Simulation summary

rev-vdW-DF2 predicts that MoF6 adsorbed on Mo(110) precovered with 7.1 F per nm² (1.12 nm² cell) (remark: the layer rearranges into a higher form than its reference, and a lower one may exist; an adsorbed state may be short-lived) has a net QTAIM charge on the adsorbate of -1.16 e, an adsorbate-induced work function change of 0.41 eV and a wavenumber of the stiffest harmonic adsorbate mode of 672 1/cm.

r2SCAN+rVV10 gives H2Se adsorbed on the clean Ru(0001) surface (molecular adsorption, coverage 0.99 nm⁻²) (remark: at best metastable, as a reacted form is lower in r2SCAN+rVV10) a net atoms-in-molecules (Bader) charge on the adsorbate of 0.15 e and a work function shift upon adsorption of -0.65 eV.

r2SCAN+rVV10 predicts that N2 on Si-CH3-terminated α-cristobalite SiO2(101) (4.9 Si-CH3 per nm²) (molecular adsorption, coverage 0.61 nm⁻²) has a net atoms-in-molecules (Bader) charge on the adsorbate of -0.01 e and an adsorbate-induced shift of the vacuum level of 0.00 eV.